Computed values

r²SCAN+rVV10 run on bare Pt(111), surface Pt atom (bonded to 9 Pt, and to W of the adsorbate; level with the adsorbate-free surface's top heavy atom) beside the adsorbed product of the step W(CO)6 → W(CO)5* + CO*, coverage 0.94 per nm² (remark: the program warned about the relaxation's electronic state; the product may have lower forms) finished: minimum bond distance r_min(Pt–Pt) = 2.66 angstrom, upper end of the Pt–Pt bond-length range = 3.13 angstrom, r(Pt_surf–W_ads) = 2.60 angstrom
r2SCAN run on 2H-WSe2 in P63/mmc, Ta on W's site next to interstitial H, 2H polytype, at the measured lattice, charge 0, C2v symmetry, local vibrational mode: the 3rd highest of 3 finished: deuterium isotopic shift Δν in the harmonic approximation (D substituted for the defect H) = -236.8 cm-1, harmonic frequency ratio r = ω(H)/ω(D) for deuterium substitution of the defect's hydrogen = 1.408
r2SCAN run on amorphous In-Ga-Zn oxide (In:Ga:Zn = 4:1:1), In atom (bonded to 5 O; 2.63 Å from the defect) at an O vacancy (charge +2; the missing O was bonded to 3 In and 1 Ga; nearest metals Ga at 2.3 Å, In at 2.6 Å, In at 2.6 Å, In at 2.6 Å and Zn at 2.7 Å) (remark: not checked against measurements; a learned potential made the glass; without the cell's charged background, about 0.2 eV higher per unit of positive charge; with the core hole its sign may differ) finished: In 1s binding energy shift in the initial-state approximation, relative to the In mean in the pristine film = 0.38 eV, In 1s BE shift (initial state only, same atom, defective minus pristine) = 0.34 eV
HSE06 ΔSCF run on a-Al2O3/a-InGaZnO4 stack, O atom (bonded to 1 Al at 1.77 Å and 2 In at 2.02 to 2.15 Å; 3.1 Å from the defect's centre; 2.0 Å into the amorphous InGaZnO4 from the interface) at an O vacancy with added S (charge 0; 1.6 Å into the amorphous InGaZnO4 from the interface) in a stack (remark: atoms' shifts narrowly missed their lab check; one small model of the interface) finished: O 1s binding energy shift relative to the average inside the defect-free amorphous InGaZnO4 = -0.79 eV
rev-vdW-DF2 run on uncoated AlN(10-10) substrate, ordered monolayer of the carboxylic acid C13H26O2 (R-COOH → RCOO* + H*, R = dodecyl, H* on a surface anion), Γ = 3.24 molecules nm⁻², 1/cell (remark: this kind of calculation missed its lab check; such changes were mostly too negative) finished: work function shift ΔΦ on coating (vacuum-level step, excluding band bending) = -1.50 eV
r²SCAN+rVV10 run on tetragonal SrTiO3(001) with a TiO2 top layer, originally bare, after O-to-Cl substitution of 7.4 O per nm² at 2 Cl per replaced O, A = 1.21 nm² per surface cell (remark: a rebuilt layer, which a real surface needn't reach) finished: mean Bader charge of added Cl bonded to 1 Sr and 1 Ti = -0.65 e, mean r_Cl–Sr for added Cl bound to 1 Sr and 1 Ti = 3.004 angstrom, mean Cl-Ti bond length for added Cl bonded to 1 Sr and 1 Ti = 2.316 angstrom
HSE06 ΔSCF on r²SCAN+rVV10 geometries run on fluorinated ZnO(10-10) surface of wurtzite, 11.9 F per nm², surface F atom (bonded to Zn; 2.4 Å below the adsorbate-free surface's top heavy atom) beside reacted SiCl4 (split into Cl3Si (on O) and Cl (on Zn)), surface concentration Γ = 0.75 nm⁻² (remark: its lab check passed, but had no case like this; the surface is metastable, as it has a lower form; other products may be lower) finished: F 1s core ionization energy (relative to the vacuum level of the surface with no adsorbate, calibrated using one experimental peak) = 690.92 eV
r2SCAN run on alpha-quartz silica in P3221, No. 154, V_Si-P_Si, overall spin moment 1 μB when the defect charge is -2, 0 μB when it is -3, metastable arrangement when it is -2 (remark: one charge is never the lowest (negative U); an unsure charge correction; less sure for a partly filled level; such values missed their lab check) finished: full width at half maximum of the emission band at 0 K for electron capture at charge -2 = 0.57 eV, full width at half maximum of the emission band at 0 K for hole capture at charge -3 = 0.53 eV
PBE0-D3(BJ)//ωB97X-D3(BJ) run on gas-phase ligand exchange TaH3Cp2 + AlCl3 → TaH3CpCl + AlCpCl2 (remark: not checked against measurements) finished: enthalpy of the singlet transition state for step 1 of 2 relative to the separated reactants at 298 K = 74.0 kJ/mol
DD-r²SCAN run on alpha-Al2O3 in R-3c, C on O's site, net spin 1 μB at charge +5 and 0 μB at charge +4, in a metastable form at charge +4 (remark: it has rearranged away from the named sites; one charge is never the lowest (negative U); the same atoms are lower as another defect; an unsure charge correction; such barriers missed their lab check, and real ones can be far lower) finished: classical activation energy for hole capture at charge +4, from the CC diagram = 0.04 eV, Marcus activation energy for hole capture by the defect in charge state +4 = 0.04 eV
HSE06 run on hafnium oxide in Pca21, No. 29, Ti_Hf, charge +2, spin 1, about C1 symmetry, nucleus: Hf with 7 O at 2.02 to 2.28 Å, 2.28 Å from the atom with the most spin (remark: hardly checked against measurements for such a metal; a lower, rearranged state exists; the electron may be partly the host's own; the isotropic part lacks core polarization) finished: ¹⁷⁷Hf principal hyperfine coupling constant (smallest in magnitude) = -6.33 MHz, ¹⁷⁷Hf principal hyperfine coupling constant (middle by magnitude) = -6.80 MHz, ¹⁷⁷Hf HFC principal value A_ii (greatest in magnitude) = -7.54 MHz
HSE06 on r²SCAN geometries run on amorphous In-Ga mixed oxide with a molar In-to-Ga ratio of 1:2, O atom (bonded to 2 In and 1 Ga; 2.72 Å from the defect) at an O vacancy holding one H (charge +1; as H on metal; the missing O was bonded to 1 In and 2 Ga; nearest metals Ga at 1.8 Å, Ga at 1.9 Å, In at 2.1 Å, Ga at 3.0 Å and Ga at 3.3 Å) (remark: such values missed their lab check; a learned potential made the glass) finished: NQCC C_Q for ¹⁷O = 4.90 MHz
r²SCAN+rVV10 run on initially bare 4H-SiC(11-20) after adsorption of 3.7 Br per nm², reaction HBr(g) → Br(surface) + 1/2 H2(g), A = 1.07 nm² per surface cell (remark: this method missed its lab check on metals) finished: integral reaction energy at this coverage, averaged from zero coverage = -1.48 eV
ωB97M-V//r²SCAN+rVV10 run on adsorbate-free GaP(110), etch step CHF3(g) → CHF2 (on 1 P) + F (on 1 Ga) (CHF3 breaking its C-F bond), A = 1.25 nm² per surface cell (remark: not checked against measurements) finished: activation barrier relative to the adsorbed state = 1.48 eV, relative energy of the transition state, with the separated reactants as zero = 1.14 eV, reverse reaction barrier = 2.10 eV, overall activation barrier (maximum energy increase from any state to a subsequent one) = 1.48 eV
HISS run on near-interface oxygen vacancy in a-Y2O3/a-SiO2, 2.7 Å deep in amorphous Y2O3 measured from interface 1, site bonded to 4 Y atoms, Fermi level at its own VBM, O2 molecules as reservoir (remark: one site in one model; not converged with the cell's size; not checked against measurements) finished: E^f (q = -2) = 17.33 eV
r²SCAN+rVV10 run on β-Si3N4(0001) with 6.0 OH and 6.0 NH per nm², band of the O-H stretch of hydrogen-bonded OH bonded to Si (one mode per cell) at the reacting site after the step O-H* + SiMe3(NMe2) → O-SiMe3* + HNMe2, 1.5 nm² cell (remark: not checked against measurements; the product may have lower forms) finished: I_IR per cell (E ⊥ surface) = 2.7 km/mol